First-principles data

Within transition-state theory on r2SCAN+rVV10 (no better than guessing on published processes), the initial uptake of tricarbonyl(2,3-dimethylbutadiene)ruthenium with no inhibitor on bare Ru(0001) versus 4H-SiC(0001), with one H on each top Si atom (precursor gas at 10 Pa) (remark: this method missed its lab check on sticking probabilities; first steps on ideal surfaces, not a film's selectivity; this approach missed its lab check on selectivity; uptake on Ru(0001) may be too high) is found to have a common logarithm of the uptake-rate ratio Ru(0001)/H-terminated SiC at 150 °C of 20.7, a common logarithm of the uptake-rate ratio Ru(0001)/H-terminated SiC at 250 °C of 17.5 and a common logarithm of the uptake-rate ratio Ru(0001)/H-terminated SiC at 350 °C of 15.3.